DFT results

## C31H19N3 (Cc), biaxially strained by -1.5% in the (001) plane, cell otherwise fixed
r2SCAN+D3(BJ) results
remark: doubtful: the cell isn't fully relaxed
calculated band gap: 2.50 eV

## Ba4Mg4AsP3O2 (Amm2), -3% biaxial strain in the (010) plane
r²SCAN results
remark: doubtful: two programs disagree under PBEsol
strain energy: 18.32 meV/atom

## Mn4PdPt (Amm2)
PBEsol results
remark: doubtful
cell volume per atom: 12.6 A^3/atom

## Tl2Se5 (C2/m)
PET-MAD-S 1.6 (machine-learned potential) results
G_VRH: 8.60 GPa
E_VRH: 23.05 GPa
ν_VRH: 0.340
polycrystalline longitudinal sound velocity: 2.296 km/s
isotropic aggregate VS: 1.131 km/s
Debye characteristic temperature from elastic data: 124.0 K